Q: What does hybrid DFT (HSE06) give for MnNi2Zn4 (R-3m, No. 166) (remark: doubtful; without LO-TO splitting)?
A: The top optical phonon is 238 cm-1.

Task: estimate the PET-OMat-S (machine-learned potential) result for BaGaAlSe4 (P4/nbm, No. 125).
Answer: energy of formation -1.20 eV/atom

Task: estimate the DFT (PBEsol) result for AlB4N5 (Imm2) (remark: without LO-TO splitting).
Answer: top optical phonon 1141 cm-1

Q: What does hybrid DFT (HSE06) give for SrMnRhP2 (I-4m2) (remark: without LO-TO splitting)?
A: The top optical phonon is 410 cm-1.

Task: estimate the hybrid DFT (HSE06) result for Ta6C5 (C2/m).
Answer: lowest optical phonon at the zone centre (negative if imaginary) 120.4 cm⁻¹

Task: estimate the DFT (PBEsol) result for ordered Mg0.5Cd0.25Zn0.25Se0.25S0.75 (Cm, No. 8).
Answer: mean electronic relative permittivity 5.304 and long-wavelength refractive index (mean over directions) 2.303

Q: What does DFT (r2SCAN) give for LT-zirconium molybdate (+1.6% isotropic strain within the (001) plane)?
A: The static permittivity is 11.8.

Q: What does DFT (r2SCAN) give for In5NAs3Sb (R3m, No. 160) (under an applied pressure of 1 GPa)?
A: The calculated band gap is 0.00 eV.